Within HSE06, triclinic Cr1 Pt7 (space group #2) is found to have a net spin moment of 0.18 μ_B/atom.
cubic As1 Mn2 (space group #216) was studied in LDA (remark: doubtful), where its net spin moment equals 0.33 μ_B/atom.
Within PBEsol, tetragonal N2 Sb1 U2 (space group #139) is found to have a net spin moment of 0.60 μ_B/atom.
Within AM05, orthorhombic O8 Ti1 V1 W2 (100) (space group #44) (t<sub>film</sub> = 10.1 Å) is found to have a net spin moment of 0.05 μ_B/atom.
A slab model of the (110) surface of Al3 Co2 Pt1 (thickness: approx. 8 Å, indexing: ordered cell) was studied in r2SCAN, where its net spin moment equals 0.26 μ_B/atom.
NaFeGe<sub>2</sub>O<sub>6</sub> pyroxene (001) (t<sub>film</sub> = 7.9 Å) was studied in HSE06 (remark: not the ground state), where its net spin moment equals 0.50 μ_B/atom.
Within PBEsol, tetragonal Ga3 Ti5 (101) (space group #140) (t<sub>film</sub> = 6.6 Å) is found to have a net spin moment of 0.29 μ_B/atom.
tetragonal K2 Ni1 O2 (110) (space group #139) (t<sub>film</sub> = 11.1 Å) was studied in r2SCAN+rVV10, where its net spin moment equals 0.40 μ_B/atom.
cubic Fe1 Ir1 Rh1 Sc1 (110) (space group #216) (t<sub>film</sub> = 6.5 Å) was studied in r2SCAN, where its net spin moment equals 1.08 μ_B/atom.
tetragonal Li1 Mn1 Pt2 Sn2 (space group #115) was studied in LDA, where its net spin moment equals 0.58 μ_B/atom.
hexagonal Co1 Cu1 Ru2 (11-20) (space group #187) (t<sub>film</sub> = 5.2 Å) was studied in HSE06, where its net spin moment equals 1.41 μ_B/atom.
tetragonal Mn4 Nb1 P2 (100) (space group #136) (t<sub>film</sub> = 6.7 Å) was studied in PBEsol (remark: doubtful), where its net spin moment equals 0.66 μ_B/atom.